Within r2SCAN+rVV10, perovskite GdScO3 ((110) film at -2% biaxial strain, space group Pnma) (remark: not checked against measurements) is found to have a mean bond length of Gd of 2.364 Å, a shortest bond of Gd of 2.240 Å, an effective coordination number of Gd of 6.2, a largest displacement of Gd from its ideal site of 0.37 Å, a mean bond length of Sc of 2.088 Å and a shortest bond of Sc of 2.074 Å.